Computed values

| Formula | Space group | System | Functional | Remark | Work function Φ [eV] |
|---|---|---|---|---|---|
| (001)-oriented RhLaBN surface | P4/nmm | 14.9 Å film | PBEsol | - | 2.0 |
| WRu2Zn | P4/mmm | (110) surface, 4.3 Å film | HISS | - | 4.9 |
| (001)-oriented Al₆Ir₅ surface | Immm | 6.3 Å film | r2SCAN+rVV10 | - | 4.9 |
| Sr4RhAg | - | (010) film, about 14 Å thick (on the ordered crystal's own axes), with Ba for the outermost Sr | r2SCAN | - | 2.4 |
| (112̄0)-oriented CuLiNaF₆ surface | P312 | 10.1 Å film | r2SCAN+D3(BJ)-ATM | - | 8.0 |
| (101̄0)-oriented Zr₂ScN₃ surface | P3̄m1 | 5.5 Å film | r2SCAN+SOC | - | 4.0 |
| TiV2Mo | - | (110) film, about 9 Å thick, with Hf for the outermost Ti | HISS | - | 4.5 |
| InAuLa | - | (001)-oriented film, about 12 Å thick (on the ordered crystal's own axes), with Ca for the outermost La | PBEsol | - | 3.1 |
| WRh3 | Pmmn | (100) surface, 10.8 Å film | LDA | - | 5.4 |
| V₂ZrTe₆ | - | phosphorus substituting for tellurium (P_Te) (next to 2 V and 1 Zr) in a sheet, 1 in 18 | PBEsol | - | 4.8 |
| (101̄0)-oriented Al₃AgSc₃Ge₂ surface | P6̄2m | 17.5 Å film | r2SCAN | - | 3.3 |
| (100)-oriented Pt₇Hf surface | I4/mmm | 3.9 Å film | r2SCAN | - | 5.3 |
| Hf3Sb | I-4 | (110) surface, 15.7 Å film | PBEsol | - | 3.6 |
| PtGdP | - | (112̄0)-oriented film, about 10 Å thick, with Y for the outermost Gd | PBEsol | - | 4.1 |
| InCu₂Mg | - | (110)-oriented film, about 11 Å thick, with Zn for the outermost Cu | HSE06 | doubtful | 4.1 |
| BaIrGe | P4/nmm | (100) surface, 8.4 Å film | PBEsol | - | 2.8 |